* monoclinic HfO$_{2}$, nearest-neighbor F$_{\mathrm{O}}$–Mg$_{\mathrm{Hf}}$ pair, charge state -1, at the O site coordinated by 3 Hf at 2.04–2.14 Å: r2SCAN q$_{Bader}$(O) averaged over 2 atoms 2.2 Å from the defect center -1.31 e, Bader charge of one O atom 2.3 Å from the defect center -1.35 e, Bader charge of one O atom 2.6 Å from the defect center -1.38 e, Bader charge of one O atom 2.7 Å from the defect center -1.37 e, Bader charge of one Hf atom 2.8 Å from the defect center 2.65 e, Bader charge of one Hf atom 3.1 Å from the defect center 2.65 e
* gaseous acetic acid (AcOH), O atom (bonded to H and C), isolated molecule: r²SCAN on r²SCAN+rVV10 geometries net Bader charge of the oxygen atom in the ground state -1.20 e, net Bader charge of the core-ionized oxygen atom, core-hole charge included -0.71 e
* (111)-oriented CoSi$_{2}$ with a bare surface ending in the atomic planes Si, Co, Si, O atom (bonded to C, and to Si of the surface) of intact adsorbed acetic acid, coverage = 0.91/nm2: r²SCAN on r²SCAN+rVV10 geometries (remark: at best metastable, as a reacted form is lower) net Bader charge of the oxygen atom in the ground state -1.36 e, net Bader charge of the core-ionized oxygen atom, core-hole charge included -0.83 e, ΔN$_{Bader}$ of the adsorbate (core-hole state minus ground state, overestimates charge transfer) 0.59
* α-Al2O3 (R-3c), Ca on Al's site, charge -1: r2SCAN q$_{Bader}$(O) averaged over 3 atoms 2.1 Å from the defect center -1.62 e, q$_{Bader}$(O) averaged over 3 atoms 2.3 Å from the defect center -1.64 e, q$_{Bader}$(Al) averaged over 4 atoms 2.9 Å from the defect center 2.51 e, Bader charge of one Al atom 3.1 Å from the defect center 2.51 e, q$_{Bader}$(Al) averaged over 2 atoms 3.2 Å from the defect center 2.51 e, q$_{Bader}$(O) averaged over 2 atoms 3.2 Å from the defect center -1.68 e
* (2×2) phase of fcc-site O on Ir(111) at 1/4 ML coverage, surface O atom (bonded to Ir, and to C of the adsorbate; 0.8 Å above the adsorbate-free surface's top heavy atom) beside intact adsorbed hexafluorobutadiene, coverage = 0.98/nm2: r²SCAN on r²SCAN+rVV10 geometries (remark: at best metastable, as a reacted form is lower; a bond of the surface opens) net Bader charge of the oxygen atom in the ground state -1.11 e, net Bader charge of the core-ionized oxygen atom, core-hole charge included -0.70 e
* α-cristobalite SiO$_{2}$(101) slab with single (Q3) silanols at a coverage of 4.9 nm⁻², O atom (in C4H15HfN2O3Si; bonded to Si and Hf; accepting an H bond from O) of the adsorbed product of the step Hf-O-H* + SiH(NMe2)3 → Hf-O-SiH(NMe2)2* + HNMe2 (earlier: HfCl4 binds at O-H and loses Cl as HCl, then H2O replaces the grafted group's Cl with OH, releasing HCl (three times)), coverage = 0.61/nm2: r²SCAN on r²SCAN+rVV10 geometries (remark: the product may have lower forms) net Bader charge of the oxygen atom in the ground state -1.48 e, net Bader charge of the core-ionized oxygen atom, core-hole charge included -0.85 e, ΔN$_{Bader}$ of the adsorbate (core-hole state minus ground state, overestimates charge transfer) 0.13
* TiAlN$_{2}$ (I4$_{1}$/amd), migration of the O interstitial, between jumps O replaces a lattice N and forces it out, taken at the rate-limiting saddle for 3D migration, where O adjoins 1 N and 1 Al and host N lies off the regular sites: r2SCAN q$_{Bader}$(O) -1.08 e, QTAIM atomic basin volume of O 8.1 Å³
* fluorinated wurtzite ZnO(0001), with 5.6 bridging F per nm², surface O atom (bonded to 4 Zn; 1.7 Å below the surface's top heavy atom; one of 6 alike): r²SCAN on r²SCAN+rVV10 geometries (remark: the slab has an unscreened polarization field) net Bader charge of the oxygen atom in the ground state -1.25 e, net Bader charge of the core-ionized oxygen atom, core-hole charge included -0.80 e